First-principles data

hydroxylated MgO(111), with 13.1 bridging OH per nm², band of the O-H stretch of weakly hydrogen-bonded OH bonded to three Mg (3 modes per cell) at the reacting site after the step O-H* + SiMe3(NMe2) → O-SiMe3* + HNMe2, cell area 0.9 nm²
functional: DFT (PBEsol)
remark: not checked against measurements; the product may have lower forms; rough, from few k-points
in-plane IR intensity per cell (x + y): 120 km/mol

amorphous Si3N4 film surface with NH2 and NH site densities of 4.3 and 4.3 nm⁻², respectively, reaction N-H* + TiI4 → N-TiI3* + HI, 1.16 nm² supercell
functional: r2SCAN+rVV10
remark: not checked against measurements; its edge-sharing tetrahedra may be unusually reactive; one patch of a glass that a learned potential made; other bonds change too; the adsorbed by-product has given its proton to another atom; the slab has a lower form
reaction energy from the separated reactants to the adsorbed products: -1.56 eV
energy cost of desorbing the volatile by-product: 1.02 eV

amorphous InGaZnO4, In atom (bonded to 6 O; 3.94 Å from the defect) at an O vacancy holding one H (charge +1; as H on metal; the missing O was bonded to 1 In and 3 Zn; nearest metals Zn at 1.9 Å, Zn at 2.0 Å, In at 2.0 Å, Zn at 2.8 Å and Zn at 3.3 Å)
functional: LAK on r2SCAN geometries
remark: such values missed their lab check, which had only other elements; a learned potential made the glass; includes a lasting rearrangement of the glass
C_Q(¹¹⁵In): -100 MHz

the reaction NH2NH* → NH2* + NH* on Ru(10-15)
functional: r2SCAN+rVV10//rev-vdW-DF2
remark: not checked against measurements
surface reaction energy ΔE, each adsorbate in its own cell: -2.01 eV

CoSi2, B step (close-packed, with a triangular microfacet) on the (111) surface, fluorite structure, unreconstructed, terrace ending in a whole Si-Co-Si layer, one layer high, from the vicinal (553) surface with terraces 14.1 Å wide, third lowest-energy edge termination in PBEsol at midway chemical potentials, whose least coordinated atom is Co with 4 neighbours, with 1 fewer Si atom per period than the crystal and its terraces would have
functional: RPBE on rescaled PBEsol geometries
remark: such dipoles came out smaller than the few measured ones
dipole moment per step-edge period μ_step (positive for a work function decrease): 0.537 D

gaseous O3, name: ozone
functional: PBE0-D3(BJ)//ωB97X-D3(BJ)
vertical ionisation energy (VIE): 12.66 eV

molybdenite (molybdenum disulfide) (P6_3/mmc), point defect K_Mo
functional: r2SCAN+rVV10 with HSE06 band edges
remark: not converged with the cell's size; a charge may not be stable; a lower state may be missing
transition level ε(2−/3−) measured from the VBM: 1.40 eV
transition level ε(2−/3−) measured down from the CBM: 0.08 eV

amorphous SiO2 with 4.1 OH per nm², reaction O-H* + Ti(NMe2)4 → O-Ti(NMe2)3* + HNMe2 (Ti(NMe2)4 = tetrakis(dimethylamido)titanium), 1.45 nm² cell, gas at 10 Pa
functional: transition-state theory on HSE06-D3(BJ)//r2SCAN+rVV10
remark: r2SCAN+rVV10 missed its lab check on sticking probabilities; a higher saddle may lie on the way; an unconfirmed saddle; one patch of a glass that a learned potential made; the saddle may be that of another motion; the slab has a lower form; with estimated vibrations
log10 of the net rate per site in s⁻¹ at 150 °C, ignoring competing reactions: 4.2
log10 of the net rate per site in s⁻¹ at 250 °C, ignoring competing reactions: 4.2
log10 of the net rate per site in s⁻¹ at 350 °C, ignoring competing reactions: 3.3
log10 of the net rate per site in s⁻¹ at 450 °C, ignoring competing reactions: 2.1

ZnO (zinc oxide), point defect As_Zn, under the most favourable growth conditions for the dopant, Δμ_As = 0 eV and Δμ_Zn = -1 eV relative to the elemental phases
functional: r2SCAN with HSE06 band edges
remark: an unsure finite-size correction; not checked against measurements
charge-state +3 formation energy (EF at the VB maximum): -3.60 eV
ΔHf (EF = E_VBM + Eg/2): 0.22 eV

isolated slab with 8 metal-atom layers built from bulk ferroelectric Pca21 ZrO2 in the (011) orientation, polar axis ∥ c, 1×2 cell (76 Å²), OH⁻ adsorption on the (+) face and H⁺ adsorption on the (−) face, 3 each per cell
functional: r2SCAN+rVV10
remark: not checked against measurements; it may have no barrier to the lower form; only metastable
⟨q_Bader⟩ of cations in cation layer 7 (numbered from the surface that P points to): 2.67 e
⟨q_Bader⟩ of cations in cation layer 8 (numbered from the surface that P points to): 2.62 e

CH2NH_ads → CHNH_ads + H_ads on silicon-terminated NiSi2(111)
functional: harmonic transition-state theory on optB88-vdW//rev-vdW-DF2
remark: the same calculation in rev-vdW-DF2 missed its lab check on barriers
log10 kf(200 °C) in s⁻¹: 4.0
log10 kf(300 °C) in s⁻¹: 5.6
log10 kf(400 °C) in s⁻¹: 6.6
log10 of the reverse rate constant in s⁻¹ at 300 °C, per site at unit coverages: 8.7
log10 of the probability of reaction per surface impingement from the gas at 300 °C: -0.2

*CH2NH → *CH2 + *NH on the Si-terminated (10-12) facet of TaSi2
functional: harmonic transition-state theory on rev-vdW-DF2
remark: this method missed its lab check on barriers; the surface itself rearranges
log10 kf(200 °C) in s⁻¹: 3.8
log10 kf(300 °C) in s⁻¹: 5.5
log10 kf(400 °C) in s⁻¹: 6.7
log10 of the reverse rate constant in s⁻¹ at 300 °C, per site at unit coverages: -4.0
log10 of the probability of reaction per surface impingement from the gas at 300 °C: 0.0

isolated slab with 6 metal-atom layers built from bulk ferroelectric Pca21 Hf0.5Zr0.5O2 in the (001) orientation, after uptake of 2 HF on each of the two surfaces of a 26 Å² cell, polar axis [001], Hf and Zr occupying alternate planes, face polarity assigned from the original cut
functional: r2SCAN+rVV10
remark: not checked against measurements; the film left that phase as it relaxed, and what it became depends on the search
average bond length of 2-fold coordinated F at the negative polar surface: 2.15 angstrom
avg. F Bader charge (bound to 2 cations, negative polar face): -0.78 e
average bond length of 3-fold coordinated O at the negative polar surface: 2.07 angstrom
avg. O Bader charge (bound to 3 cations, negative polar face): -1.29 e
mean length of the bonds from OH to its 2 coordinating metal ions at the negative polar termination: 2.15 angstrom
average net Bader charge of 2-fold cation-coordinated OH at the negative polar surface: -0.65 e

dissociative electron capture by gaseous TaF2Cl2 to give TaF2Cl + Cl⁻
functional: PBE0-D3(BJ)//ωB97X-D3(BJ)
remark: not checked against measurements
thermochemical threshold Eth(0 K): 0.80 eV

CH3C(CH3)N/Mo3Si(110) (Si-terminated)
functional: r2SCAN+rVV10//rev-vdW-DF2
remark: the same calculation in rev-vdW-DF2 missed its lab check
E_form (ref. CH4(g), NH3(g), H2(g)): 2.22 eV

bare Ir(111), C atom (bonded to O and Co, and to Ir of the surface) of intact adsorbed CoCp(CO)2, coverage 0.98 per nm²
functional: PBEsol ΔSCF on r2SCAN+rVV10 geometries
remark: not checked against measurements; partly dissociated, with a bond stretched by over 18%; at best metastable, as a reacted form is lower
C 1s core-level shift relative to C bonded to O and Co in gas-phase CoCp(CO)2, after adding the work function of the adsorbate-free surface: -1.30 eV